crystal & space group & case & method & remark & lowest optical phonon at the zone centre (negative if imaginary) [cm⁻¹] \\
\hline
Al3InN3As & #156 & - & PBEsol & - & 72.09 \\
AuCuSr2O4 & #123 & - & PBEsol & - & 50.41 \\
Sn4Cd2SeTe5 & P3m1 & on the lattice of Sn4Ge2SeTe5 & PBEsol & - & 24.62 \\
BaAgSn & P-6m2 & - & PBEsol & - & 86.29 \\
AuHfTi & #129 & - & SevenNet-0 (machine-learned potential) & doubtful: it relaxed to a cell whose proportions differ from the given one's by over 8% & 49.92 \\
ZnRh2Si & #123 & - & MACE-MPA-0 (machine-learned potential) & - & 97.80 \\
Ge3Si7 & #44 & uniaxial strain ε = +1% along [010] & SevenNet-l3i5 (machine-learned potential) & - & 74.28 \\
half-Heusler CuMgBi & F-43m & - & HSE06 & - & 139.7 \\
rutile SnO2 & - & uniaxial strain ε = -2% along [001] & rigid-ion Morse (force field) & - & 169.9 \\
Ge2Sn5Si & #35 & - & PBEsol & - & 40.46 \\
BiAuS2 & #166 & (0001) in-plane biaxial strain of +0.75% & WC & - & 42.54 \\
AgRhHf4 & #123 & - & PET-MAD-S 1.6 (machine-learned potential) & - & 59.00 \\